Simulation summary

hydroxylated (0001) surface of α-Al2O3 with a bridging OH density of 15.3 nm⁻², Al atom (in AlBr2; bonded to 2 Br, and to 3 O of the surface) of the adsorbed product of the step O-H* + AlBr3 → O-AlBr2* + HBr, adsorbed at an areal density of 0.73/nm² by r2SCAN+rVV10 (remark: the product may have lower forms) => shortest Al–Br bond length 2.46 Å, longest Al-Br bond distance 2.49 Å, smallest r(Al–O) to a substrate atom 1.73 Å, longest Al–O bond length to the surface 1.96 Å, z coordinate relative to the highest non-hydrogen atom of the slab without adsorbate 1.0 Å